We ran DFT (r2SCAN) on an In atom (with a share of the trapped electrons; neighbours O at 2.14, 2.27, 2.34 and 2.42 Å; nearest metal Zn at 2.84 Å; 1.57 Å from the defect) at an O vacancy with one H 2.5 Å away (charge -1; as H on metal; the missing O was bonded to 2 In and 2 Zn; the metals nearest to the vacant site are In at 1.6 Å, In at 1.9 Å, In at 2.5 Å, Zn at 2.5 Å and Zn at 2.8 Å) in amorphous In-Ga-Zn oxide (In:Ga:Zn = 5:1:6) (remark: a learned potential made the glass; it may ionize in a larger cell; metals trap two of the electrons, and in HSE06 such forms are almost never as stable as charge +1; includes a lasting rearrangement of the glass) and found that its gain of s electrons in the atom's sphere (relative to the same atom without the defect) is 0.16.

When an In atom (with a share of the trapped electrons; neighbours O at 2.10, 2.14, 2.26, 2.29 and 2.61 Å; nearest metal Zn at 2.87 Å; 1.84 Å from the defect) at an O vacancy with one H 2.3 Å away (charge -1; as H on metal; the missing O was bonded to 2 In and 2 Zn; the metals nearest to the vacant site are Zn at 1.6 Å, In at 1.8 Å, Zn at 1.9 Å, In at 2.3 Å and Ga at 3.4 Å) in amorphous InGaZnO4 (cooled at 270 K/ps) is calculated with DFT (r2SCAN) (remark: a learned potential made the glass; it may ionize in a larger cell; metals trap two of the electrons, and in HSE06 such forms are almost never as stable as charge +1), the gain of s electrons in the atom's sphere (relative to the same atom without the defect) is 0.09.